Calculated properties

r²SCAN+rVV10 predicts that the etch step (*O)2(*SiCl)SiCl + Cl2(g) → (*O)2SiCl2 + *SiCl2 (Cl2 breaking the Si-Si dimer bond; O inserted in two of its back bonds) on Si(100)-(2×1), with one Cl on each dimer atom (1.18 nm² cell) has a change in the cell's outward dipole (at the transition state, from the surface before the step) of -0.03 e Å and a change in the cell's outward dipole (with the products adsorbed, from the surface before the step) of 0.09 e Å.
r²SCAN+rVV10 predicts that the etch step H(g) → H (on the site's own Si), with the surface's N-Si parted (the first reaction of H• near the Si-N back bond (to *NH) of (*N)2(*NH)SiF) on β-phase Si3N4 (0001) surface functionalized with fluorine at 6.0 atoms/nm² and NH at 6.0 groups/nm² (simulation cell of 1.50 nm²) has a change in the cell's outward dipole (with the products adsorbed, from the surface before the step) of -0.07 e Å.
r²SCAN+rVV10 gives the reaction ZrCl4 → ZrCl3* + Cl* (dissociative adsorption) on bare (0001) face of low quartz (SiO2) terminated by siloxane groups (in-plane supercell area of 1.44 nm²) a change in the cell's outward dipole (at the transition state, from the surface before the step) of -0.56 e Å.
r²SCAN+rVV10 gives the etch step (*Ge)2(*GeH)Ge• + CF4(g) → (*Ge)2(*GeH)GeF + CF3(g) (the dangling bond taking F from CF4) on H-terminated Ge(100)-(2×1) (one H per dimer atom) (simulation cell of 1.28 nm²) a change in the cell's outward dipole (at the transition state, from the surface before the step) of 0.03 e Å, a Hirshfeld charge of the reacting Ge atom (at the transition state) of 0.11 e, a Hirshfeld charge of the reacting C atom (at the transition state) of 0.32 e, a Hirshfeld charge of the reacting F atom (at the transition state) of -0.20 e and a change in the cell's outward dipole (after the step, with any gaseous product gone, from the surface before the step) of -0.20 e Å.
r²SCAN+rVV10 predicts that the etch step (*GeH)(*Si)2Si(OH) + HF(g) + H2O(g) → (*GeH)(*Si)2SiF + H2O(g) + H2O(g) (HF replacing OH, with H2O as the proton's relay) on Si0.5Ge0.5(100) surface with OH on the Si atom and H on the Ge atom of every dimer, on alternating sides of the dimer row (reacting Si initially bonded to O (1.66 Å), Si (2.35 Å), Si (2.36 Å) and Ge (2.47 Å), breaking the 1.66 Å bond, cell area 1.22 nm²) (remark: one random arrangement of the alloy) has a change in the cell's outward dipole (after the step, with any gaseous product gone, from the surface before the step) of -0.19 e Å.